SrMg4Pt (Pmma) / r²SCAN / ωp 4.33 eV / RMS Fermi velocity 5.73 ×10⁵ m/s / ρ·λ 16.3 ×10⁻¹⁶ Ω m² / lowest free-carrier plasma energy 3.47 eV / Drude plasma energy (maximum over directions) 4.80 eV / ρ0λ along the best axis 13.9 ×10⁻¹⁶ Ω m²